First-principles data

Q: What does HSE06 give for a tellurium-on-oxygen substitution in α-quartz SiO2 (ground-state structure at each charge state q) (remark: not checked against measurements)?
A: The V_rel (q = 0) is 52.2 Å3, the rate of change of formation energy with (001) in-plane biaxial tensile strain at charge 0 is -199 meV/%, the dE_f/dε for uniaxial stress ∥ [100] (ε > 0 in tension, q = 0, min. over orientations) is -139 meV/% and the strain derivative of the defect formation energy for uniaxial stress along [100] (tensile strain positive), charge state 0, maximum over defect orientations is -67 meV/%.

Task: estimate the a collision-limit estimate on PBE0-D3(BJ) result for the gas-phase reaction WF3(OH)3 → WF2(OH)3 + F (remark: not checked against measurements).
Answer: log10 of an upper bound on the high-pressure rate constant in s⁻¹ at 200 °C -31.6, log10 of an upper bound on the high-pressure rate constant in s⁻¹ at 300 °C -23.0 and log10 of an upper bound on the high-pressure rate constant in s⁻¹ at 400 °C -17.0

Q: What does scalar-relativistic ωB97M-V give for an isolated neutral Nb–Ba atom pair (collision treated classically, repulsive wall only, lowest state found, as a function of relative translational energy) (remark: not checked against measurements)?
A: The cross section for momentum transfer at an energy of 100 eV is 5.64 Å², the cross section for momentum transfer at an energy of 300 eV is 3.58 Å², the cross section for momentum transfer at an energy of 1000 eV is 1.95 Å² and the cross section for momentum transfer at an energy of 3000 eV is 1.05 Å².

Task: estimate the r2SCAN with semicore states result for a Ga atom (bonded to 4 O at 1.84 to 2.00 Å) in amorphous InGaZnO_x (In/Ga/Zn molar ratio 2/3/1) (pristine structure from quench run 1) (remark: such values missed their lab check; a learned potential made the glass; the sign means little, as η is near 1).
Answer: ⁷¹Ga quadrupole coupling C_Q (eQV_zz/h) -19.5 MHz

Q: What does CCSD(T)//ωB97X-D3(BJ) give for the gas-phase dissociation Ti(OMe) → Ti + OCH3 (remark: not checked against measurements; a ground state's spin is unsure)?
A: The BDE(0 K) is 3.89 eV.

Task: estimate the HSE06 (relaxed in HSE06) result for hydrogen interstitial defect in a-Ga-Zn-O, Ga/Zn = 1/2 (remark: a learned potential made the glass; not checked against measurements; the RPA puts such levels lower in energy).
Answer: standard deviation of ε(+1/-1) across sites (hydride only for q = -1) 0.16 eV

Q: What does HSE06 give for Fe_W+V_Se defect complex in free-standing 2H-WSe2 single layer (remark: a hybrid suits the metal reservoir poorly; not checked against measurements)?
A: The formation energy when neutral (from bcc Fe, bcc W and solid Se) is 4.69 eV.

Task: estimate the PBEsol on HSE06 geometries result for an aluminum-site vacancy neighboring a carbon-on-aluminum substitution in sapphire (Al2O3) (charge +3, spin 5/2, about C1 symmetry, nucleus: O with 4 Al at 1.86 to 2.07 Å, 2.46 Å from the atom with the most spin).
Answer: isotropic hyperfine interaction with the oxygen-17 nucleus -2.60 MHz, oxygen-17 anisotropic hyperfine constant b, defined by A∥ = a + 2b -5.92 MHz, ¹⁷O NQCC -1.32 MHz and Voronoi spin population of the atom 0.204 electrons

Task: estimate the PBEsol (partly with r2SCAN force constants) + T-matrix and Boltzmann transport result for bismuth at a substitutional site in diamond cubic Si in Fd-3m, No. 227 (1E20 defects/cc, defect charge +1, free-carrier scattering off) (remark: the same calculation in r2SCAN missed its lab check on dopants that give free carriers; from a small supercell, whose images affect the defect strongly).
Answer: decrease in the lattice contribution to the thermal conductivity at 300 K 62 % and 300 K thermal resistivity rise due to defects 12 m K/kW

Q: What does rev-vdW-DF2 give for the reaction CCHCH2CCCH2CH2CHO* + O* → CCHCH2CCCH2CH2CO* + OH* on the Ir(211) surface (remark: not checked against measurements)?
A: The reaction energy relative to isolated adsorbed species, without coadsorbate interactions is -0.22 eV.

Q: What does HSE06//r2SCAN+rVV10 give for the reaction HF(g) → HF(surface, split or whole) on originally adsorbate-free amorphous InGaZnO4 following an uptake of 1.7 HF per nm² (1.16 nm² supercell) (remark: not checked against measurements; a rebuilt layer, which a real surface needn't reach; one patch of a glass that a learned potential made)?
A: The mean energy of reaction for building up this coverage from zero is -1.64 eV and the ΔEr averaged over the coverage interval starting at 0.9 nm⁻² and ending at this coverage is -1.77 eV.

Task: estimate the HSE06 on r2SCAN geometries result for the 14 Ga atoms in amorphous InGaZnO_x (In/Ga/Zn molar ratio 3/1/1) (pristine structure from quench run 2) (remark: such values missed their lab check; a learned potential made the glass).
Answer: absolute gallium-71 quadrupolar coupling C_Q averaged over all gallium atoms 16.3 MHz, site-averaged magnitude of the ⁷¹Ga NMR quadrupolar coupling C_Q (7 sites with 4 O in the first coordination shell) 19.9 MHz and site-averaged magnitude of the ⁷¹Ga NMR quadrupolar coupling C_Q (7 sites with 5 O in the first coordination shell) 12.6 MHz